First-principles data

[DFT (r2SCAN)] NiCoFePd (Pmm2): electronic density of states near the Fermi level (within about 0.2 eV) = 0.738 states/eV per atom, average Fermi velocity = 3.372 10⁵ m/s, spin polarization ratio near the Fermi energy = -61.84 %, maximum atom-resolved spin moment = 3.012 μB
[DFT-PBE] titanium(II) selenide (Pnma): electronic density of states near the Fermi level (within about 0.2 eV) = 0.537 states/eV per atom
[DFT-PBEsol] RuVSi (F-43m): electronic density of states near the Fermi level (within about 0.2 eV) = 1.484 states/eV per atom, average Fermi velocity = 2.314 10⁵ m/s
[PBE+D3(BJ)] BiSbTe3 (Cm), P = 1 GPa (remark: doubtful): electronic density of states near the Fermi level (within about 0.2 eV) = 0.068 states/eV per atom
[PBE+D3(BJ)] ReMoSe4 (P-6m2), P = 3 GPa: electronic density of states near the Fermi level (within about 0.2 eV) = 0.495 states/eV per atom
[DFT-PBE] Pt4ZrSc (F-43m): electronic density of states near the Fermi level (within about 0.2 eV) = 0.709 states/eV per atom
[MS2] BiCu4As (P4mm): electronic density of states near the Fermi level (within about 0.2 eV) = 0.322 states/eV per atom
[TPSS] D03 triiron aluminide: electronic density of states near the Fermi level (within about 0.2 eV) = 0.858 states/eV per atom, average Fermi velocity = 2.598 10⁵ m/s, spin polarization ratio near the Fermi energy = -50.35 %, maximum atom-resolved spin moment = 2.341 μB; vs measured: ordered moment = 2.14 μB (for Fe, Fe I site)
[DFT-PBEsol] HgK (P-1), (001) biaxial strain, ε = -1.5%: electronic density of states near the Fermi level (within about 0.2 eV) = 0.450 states/eV per atom, strain energy per atom = 1.029 meV atom⁻¹, average in-plane stress (σxx + σyy)/2 (tensile > 0) = -0.312 GPa
[DFT-PBE] PtVSSe3 (P3m1): electronic density of states near the Fermi level (within about 0.2 eV) = 0.463 states/eV per atom, spin polarization ratio near the Fermi energy = 76.53 %, maximum atom-resolved spin moment = 1.348 μB
[DFT-PBEsol] FeZrSr2O6 (Fm-3m), under uniaxial strain of -0.8% in the [110] direction: electronic density of states near the Fermi level (within about 0.2 eV) = 0.358 states/eV per atom, spin polarization ratio near the Fermi energy = -99.99 %, maximum atom-resolved spin moment = 1.683 μB
[DFT (LDA)] Cd3Y (Fm-3m), P = 3 GPa: electronic density of states near the Fermi level (within about 0.2 eV) = 0.299 states/eV per atom, average Fermi velocity = 8.703 10⁵ m/s
[DFT-PBEsol] Zr5C2N3 (R-3m), (0001) biaxial strain, ε = -2.25%: electronic density of states near the Fermi level (within about 0.2 eV) = 0.258 states/eV per atom
[DFT-PBEsol] 4H-Au (P63/mmc), +0.75% uniaxial strain along [0001] (remark: doubtful: the k-mesh, or the interpolation on it, may be too coarse): electronic density of states near the Fermi level (within about 0.2 eV) = 0.295 states/eV per atom
[DFT-PBE] SnHfSe4 (P-4m2): electronic density of states near the Fermi level (within about 0.2 eV) = 0.221 states/eV per atom
[DFT (r2SCAN)] L12 NiPt3 (Pm-3m) (remark: not the ground state): electronic density of states near the Fermi level (within about 0.2 eV) = 1.337 states/eV per atom, spin polarization ratio near the Fermi energy = -46.14 %, maximum atom-resolved spin moment = 1.008 μB
[DFT (r2SCAN)] SnSeTe, freestanding sheet: electronic density of states near the Fermi level (within about 0.2 eV) = 0.580 states/eV per atom
[DFT-PBEsol] PdAu3 (Pm-3m), fixed Au3Cu cell (remark: doubtful): electronic density of states near the Fermi level (within about 0.2 eV) = 0.317 states/eV per atom, average Fermi velocity = 8.434 10⁵ m/s
[GFN1-xTB (tight binding)] Nb2S3Se (P3m1), (0001) biaxial strain, ε = -2%: electronic density of states near the Fermi level (within about 0.2 eV) = 1.425 states/eV per atom, strain energy per atom = 4.392 meV atom⁻¹, average in-plane stress (σxx + σyy)/2 (tensile > 0) = -2.405 GPa
[DFT (LDA)] B2 AlRh (Pm-3m), on the lattice of FeRh (remark: doubtful): electronic density of states near the Fermi level (within about 0.2 eV) = 0.287 states/eV per atom
[DFT-PBEsol] rock-salt indium monophosphide: electronic density of states near the Fermi level (within about 0.2 eV) = 0.524 states/eV per atom, average Fermi velocity = 7.479 10⁵ m/s, energy difference ΔE with respect to the zincblende phase = 176.9 meV atom⁻¹
[DFT-PBEsol] Hg2GaK (F-43m): electronic density of states near the Fermi level (within about 0.2 eV) = 0.423 states/eV per atom, average Fermi velocity = 8.749 10⁵ m/s, elastic stiffness coefficient c11 = 31.37 GPa, elastic stiffness coefficient c12 = 26.40 GPa, elastic stiffness coefficient c44 = -4.86 GPa
[PW91] B1 vanadium(IV) carbide: electronic density of states near the Fermi level (within about 0.2 eV) = 0.557 states/eV per atom, average Fermi velocity = 4.721 10⁵ m/s
[DFT-PBE] Ni4SiGe3 (Pm): electronic density of states near the Fermi level (within about 0.2 eV) = 0.269 states/eV per atom